Calculated properties

r2SCAN + T-matrix and Boltzmann transport predicts that P at an interstitial site in diamond-cubic Ge (charge state -1, free-carrier scattering neglected, defect concentration 1 × 10²⁰ cm⁻³) (remark: this method missed its lab check on dopants that give free carriers; rough, as its electronic state depends on the k-points; rough, as an atom is too loosely held to be harmonic; sensitive to a small gap between the defect's levels) has a lattice thermal conductivity at 300 K with defect scattering from force-constant changes only (defect mass neglected) of 35.4 W/(m K). r2SCAN + T-matrix and Boltzmann transport predicts that Cr on Ga's site in ZnInGaO4 (R3m) (ordered model, charge +1, 2 unpaired electrons, no free-carrier scattering, 1e20 defects/cm³) (remark: this method missed its lab check on dopants that give free carriers; the defect's scattering is probably a little low; leaves out scattering by the defect's spin or reorientation; the real, disordered material conducts heat much less well) has a lattice contribution to the thermal conductivity in the c direction at 300 K of 16.9 W/(m K). HSE06 (partly with r2SCAN force constants) + T-matrix and Boltzmann transport predicts that substitutional Rh in diamond cubic Si (zero net charge, N↑ − N↓ = 1) (remark: the same calculation in r2SCAN missed its lab check; leaves out scattering by the defect's spin or reorientation; rough, as it's largely extrapolated to long waves; rough, as its electronic state depends on the k-points) has a phonon thermal conductivity at 300 K and a defect density of 1 × 10²¹ cm⁻³ of 9.77 W/(m K). r2SCAN + T-matrix and Boltzmann transport gives Fe substituting for Al in zinc-blende AlP (#216) (1×10^20 uncharged defects per cm³, each with 5 unpaired electrons) (remark: this method missed its lab check; leaves out scattering by the defect's spin or reorientation) a κ$_{lat}$ at 300 K with boundary scattering (L = 20 nm) of 11.9 W/(m K), a κ$_{lat}$ at 300 K with boundary scattering (L = 100 nm) of 24.9 W/(m K) and a κ$_{lat}$ at 300 K with boundary scattering (L = 1000 nm) of 44.3 W/(m K). PBEsol (partly with r2SCAN force constants) + T-matrix and Boltzmann transport gives H on C's site in 4H-SiC (P63mc) (4H polytype, quasi-cubic (k) C site, charge -1, H relaxed off the site, no free-carrier scattering, 1e20 defects/cm³, averaged over directions) (remark: the same calculation in r2SCAN missed its lab check on dopants that give free carriers; the defect's scattering is probably a little low; from a small supercell, whose images affect the defect strongly; rough, as a distortion around the defect is nearly unstable) a κ$_{lat}$ at 300 K with boundary scattering (L = 20 nm) of 22.3 W/(m K), a κ$_{lat}$ at 300 K with boundary scattering (L = 100 nm) of 41.3 W/(m K) and a κ$_{lat}$ at 300 K with boundary scattering (L = 1000 nm) of 58.1 W/(m K). HSE06 (partly with r2SCAN force constants) + T-matrix and Boltzmann transport predicts that Cu substituting for Sn in tetragonal rutile SnO$_2$ (q = -1, S = 2/2, without phonon–carrier scattering, n$_{def}$ = 1×10²⁰ cm⁻³) (remark: the same calculation in r2SCAN missed its lab check on dopants that give free carriers; the defect's scattering is probably a little low; leaves out scattering by the defect's spin or reorientation) has an in-plane (⊥ c) lattice thermal conductivity at 300 K of 36.1 W/(m K) and a lattice contribution to the thermal conductivity in the c direction at 300 K of 52.3 W/(m K). r2SCAN + T-matrix and Boltzmann transport gives W substituting for Ga in cubic GaSb (q = +1, S = 2/2, without phonon–carrier scattering, n$_{def}$ = 1×10²⁰ cm⁻³) (remark: this method missed its lab check on dopants that give free carriers; the defect's scattering is probably a little low; leaves out scattering by the defect's spin or reorientation) a phonon thermal conductivity at 300 K with defect-induced force-constant changes but no mass difference of 24.4 W/(m K). r2SCAN + T-matrix and Boltzmann transport predicts that Se substituting for O in β-Ga$_2$O$_3$ (O site of threefold coordination with two octahedrally coordinated Ga neighbors, +2 charge state, Se displaced off the site, without free-carrier scattering, defect density 1×10^20 cm^-3, orientation-averaged) (remark: this method missed its lab check on dopants that give free carriers) has a lattice thermal conductivity κ$_L$ at 300 K in the mass-only approximation for defect scattering of 17.4 W/(m K). r2SCAN + T-matrix and Boltzmann transport gives Zn substituting for In in bixbyite In$_2$O$_3$ (#206) (indium site with C2 site symmetry, charge +3, 2 unpaired electrons, no scattering by free carriers, 1e20 defects per cm³) (remark: this method missed its lab check on dopants that give free carriers; the defect's scattering is probably a little low; leaves out scattering by the defect's spin or reorientation; rough, as an atom is too loosely held to be harmonic; sensitive to a small gap between the defect's levels) a κ$_{lat}$ at 300 K with boundary scattering (L = 20 nm) of 3.13 W/(m K), a κ$_{lat}$ at 300 K with boundary scattering (L = 100 nm) of 4.51 W/(m K) and a κ$_{lat}$ at 300 K with boundary scattering (L = 1000 nm) of 6.35 W/(m K). HSE06 (partly with r2SCAN force constants) + T-matrix and Boltzmann transport gives P at an interstitial site in β-Si$_3$N$_4$ (orientation-averaged, net charge +2 e, 1 unpaired e⁻, free-carrier scattering not included) (remark: the same calculation in r2SCAN missed its lab check on dopants that give free carriers; the defect's scattering is probably a little low; leaves out scattering by the defect's spin or reorientation; this method makes the pure crystal's conductivity far too high) a phonon thermal conductivity at 300 K and a defect density of 1 × 10¹⁷ cm⁻³ of 204 W/(m K), a lattice thermal conductivity at 300 K for a defect concentration of 1 × 10¹⁸ cm⁻³ of 201 W/(m K), a lattice thermal conductivity κ$_l$ (300 K, 1e19 defects/cm³) of 177 W/(m K), a κ$_{ph}$ (T = 300 K, N$_{def}$ = 1 × 10²⁰ cm⁻³) of 102 W/(m K) and a phonon thermal conductivity at 300 K and a defect density of 1 × 10²¹ cm⁻³ of 38.0 W/(m K). r2SCAN + T-matrix and Boltzmann transport gives Au substituting for Hf in monoclinic HfO$_2$ (#14) (defect charge -3, off-center Au resembling an interstitial next to a vacancy, scattering by free carriers excluded, 1e20 defects per cm³, mean over crystal directions) (remark: this method missed its lab check on dopants that give free carriers; the defect's scattering is probably a little low; the host's anharmonic force constants fit less well than usual) a κ$_{lat}$ at 300 K with boundary scattering (L = 20 nm) of 4.04 W/(m K), a κ$_{lat}$ at 300 K with boundary scattering (L = 100 nm) of 5.42 W/(m K) and a κ$_{lat}$ at 300 K with boundary scattering (L = 1000 nm) of 7.11 W/(m K). PBEsol (partly with r2SCAN force constants) + T-matrix and Boltzmann transport gives Fe at an interstitial site in alpha-Al$_2$O$_3$ (#167) (charge state +1, 3 unpaired electrons, free-carrier scattering neglected, defect concentration 1 × 10²⁰ cm⁻³, directionally averaged) (remark: the same calculation in r2SCAN missed its lab check on dopants that give free carriers; the defect's scattering is probably a little low; leaves out scattering by the defect's spin or reorientation; sensitive to a small gap between the defect's levels) a κ$_{lat}$ at 300 K with boundary scattering (L = 20 nm) of 10.1 W/(m K), a κ$_{lat}$ at 300 K with boundary scattering (L = 100 nm) of 15.2 W/(m K) and a κ$_{lat}$ at 300 K with boundary scattering (L = 1000 nm) of 21.7 W/(m K). HSE06 (partly with r2SCAN force constants) + T-matrix and Boltzmann transport predicts that B substituting for Se in sphalerite ZnSe (q = -1, S = 2/2, without phonon–carrier scattering, n$_{def}$ = 1×10²⁰ cm⁻³) (remark: the same calculation in r2SCAN missed its lab check on dopants that give free carriers; the defect's scattering is probably a little low; leaves out scattering by the defect's spin or reorientation; from a small supercell, whose images affect the defect strongly) has a phonon thermal conductivity at 300 K with defect-induced force-constant changes but no mass difference of 13.9 W/(m K). r2SCAN + T-matrix and Boltzmann transport gives Y substituting for B in c-BAs (Y relaxes away from the ideal site, net defect charge +2, phonon scattering by carriers not included) (remark: this method missed its lab check on dopants that give free carriers; rough, as it's largely extrapolated to long waves; rough, as its electronic state depends on the k-points; sensitive to a small gap between the defect's levels) a phonon thermal conductivity at 300 K and a defect density of 1 × 10²¹ cm⁻³ of 24.0 W/(m K). r2SCAN + T-matrix and Boltzmann transport gives Ru substituting for Zn in B4 ZnO (direction-averaged, q = +2, n$_{def}$ = 1e20 cm⁻³, carrier-phonon scattering not included) (remark: this method missed its lab check on dopants that give free carriers; the defect's scattering is probably a little low) a phonon thermal conductivity at 300 K with defect-induced force-constant changes but no mass difference of 27.3 W/(m K). r2SCAN + T-matrix and Boltzmann transport predicts that As on Zn's site in ZnTe (F-43m) (charge +1, no free-carrier scattering, 1e20 defects/cm³) (remark: this method missed its lab check on dopants that give free carriers) has a lattice thermal conductivity κ$_L$ at 300 K in the mass-only approximation for defect scattering of 18.0 W/(m K).